DFT results

At the DFT-r2SCAN level, tetragonal Y$_2$ON [I4$_1$/amd] shows a density of 6.08 g/cm³, an energy above competing phases of 34 meV/atom, a cohesive energy of 6.55 eV/atom and a states at Fermi level of 0.23 per eV per atom.
According to vdW-DF-cx, Re2PS4I2 [P-1] has a density of 5.36 g/cm³ and an energy above competing phases of 32 meV/atom.
At the DFT-r2SCAN level, orthorhombic hafnium oxide (HfO$_2$) [Pmn2$_1$] shows a density of 10.45 g/cm³ and a cohesive energy of 7.78 eV/atom. Experiment gives HfO2 (phase not stated) a cohesive energy of 7.98 eV per atom (atomization enthalpy at 298 K, from measured heats, thermochemical cycle). Experiment gives HfO2 (tetragonal, P42/nmc) a density of 10.1 g/cm³.
According to DFT-r2SCAN, hexagonal Ni$_9$In$_7$Ga$_2$ [P6/mmm] has a density of 8.35 g/cm³, a cohesive energy of 3.84 eV/atom and a states at Fermi level of 0.407 per eV per atom.
At the r2SCAN+rVV10 level, orthorhombic HgCdAs$_2$P$_2$ [C222$_1$] shows a density of 6.25 g/cm³, an energy above competing phases of 40 meV/atom and a cohesive energy of 2.60 eV/atom.
At the r2SCAN+rVV10 level, Hg2TeF5 [Cm] shows a density of 7.18 g/cm³, an energy above competing phases of 21 meV/atom, a cohesive energy of 2.78 eV/atom and a states at Fermi level of 0.03 per eV per atom.
At the r2SCAN+rVV10 level, alpha-germanium telluride shows a density of 6.11 g/cm³ and a cohesive energy of 3.31 eV/atom. Measurements on it find a density of 6.14 g/cm³ and a cohesive energy of 589 kJ/mol (heats of formation).
At the DFT-r2SCAN level, rhombohedral K$_4$Ca(CN$_2$)$_3$ [R$\bar{3}$m] shows a density of 2.28 g/cm³, an energy above competing phases of -12 meV/atom and a cohesive energy of 4.81 eV/atom.
At the DFT-r2SCAN level, rhombohedral Ba$_3$Lu$_2$YInO$_9$ [R3] shows a density of 7.14 g/cm³, an energy above competing phases of 1 meV/atom and a cohesive energy of 6.11 eV/atom.
According to r2SCAN+U, orthorhombic AgCrVO$_3$F$_3$ [P2$_1$2$_1$2$_1$] has a density of 4.65 g/cm³ and an energy above competing phases of 33 meV/atom.
At the DFT-PBEsol level, hexagonal KCa$_3$N$_{12}$ [P6/mmm] shows a density of 2.59 g/cm³, an energy above competing phases of -7 meV/atom and a states at Fermi level of 0.47 per eV per atom.
At the r2SCAN+rVV10 level, trigonal HgWS$_2$ [P$\bar{3}$m1] shows a density of 9.39 g/cm³, an energy above competing phases of 16 meV/atom, a cohesive energy of 4.49 eV/atom and a states at Fermi level of 0.10 per eV per atom.